DFT results

formula & space group & case & method & remark & formation energy from the elements [eV per atom] \\
\hline
ordered Sn$_{0.25}$Ge$_{0.75}$ & No. 148 & - & GGA-PBEsol & - & 0.10 \\
Cs5F4Cl & C2/m & - & DFT-LDA & doubtful: it includes the strain energy of another functional's geometry & -2.64 \\
Ga$_{5}$Co$_{2}$Ba & No. 71 & - & r²SCAN & - & -0.30 \\
Hf2WGa2 & P4/mbm & - & r²SCAN & - & -0.41 \\
AuAgNi$_{8}$La$_{4}$Sb$_{6}$ & No. 121 & - & GGA-PBEsol & - & -0.67 \\
Y2P2TeSe & P-1 & - & AM05 & doubtful: it includes the strain energy of another functional's geometry & -1.27 \\
TlGeVCl$_{6}$ & No. 149 & - & GGA-PBEsol & - & -1.09 \\
Ni$_{5}$CuAg$_{2}$Ru$_{4}$ & No. 8 & - & r²SCAN & doubtful: it includes the strain energy of another functional's geometry & 0.39 \\
Ag$_{5}$CuSc$_{4}$ & No. 65 & - & SG4 & - & -0.26 \\
NiRh$_{3}$ & No. 47 & - & PET-OMat-S (machine-learned potential) & - & 0.03 \\
BiSeO3Cl & P212121 & - & GGA-PBEsol & - & -1.07 \\
ordered Mg$_{0.5}$Zn$_{0.5}$Si$_{0.5}$Ge$_{0.5}$P$_{2}$ & No. 82 & - & PET-OMat-S (machine-learned potential) & - & -0.31 \\
LuLiSeS & No. 1 & - & SOGGA & - & -1.72 \\
ordered Sn$_{0.5}$Ge$_{0.5}$Se$_{0.5}$Te$_{0.5}$ & No. 160 & - & GGA-PBEsol & - & -0.26 \\
Fe$_{5}$Cr$_{3}$Mn$_{3}$Si$_{5}$ & No. 160 & - & TM & doubtful & -0.43 \\
Hg$_{2}$Ag$_{4}$SeSI$_{4}$ & No. 8 & - & PBEsol+D3(BJ) & doubtful: it includes the strain energy of another functional's geometry & -0.30 \\
Al$_{4}$Fe$_{5}$Si & No. 123 & - & SevenNet-0 (machine-learned potential) & - & -0.42 \\
SnSiN2 & Ima2 & - & PET-OMat-S (machine-learned potential) & - & -0.50 \\
Hg$_{2}$MgTe$_{3}$ & No. 44 & - & r²SCAN & - & -0.47 \\
W2STe3 & Pm & sheet, 1 layer & PET-OMAD-S (machine-learned potential) & doubtful: it includes the strain energy of another functional's geometry & -0.24 \\
HgCu$_{2}$SiS$_{2}$Te$_{2}$ & No. 42 & - & PET-MAD-S 1.6 (machine-learned potential) & - & -0.29 \\
ordered CaPb$_{2}$TeSe$_{1.5}$S$_{0.5}$ & No. 47 & - & r2SCAN-L & doubtful: it includes the strain energy of another functional's geometry & -1.07 \\
BiCuSr & No. 194 & - & DFT-LDA & doubtful: it includes the strain energy of another functional's geometry & -0.54 \\
Nb$_{2}$Y$_{2}$C$_{3}$ & No. 12 & - & r²SCAN & - & -0.64 \\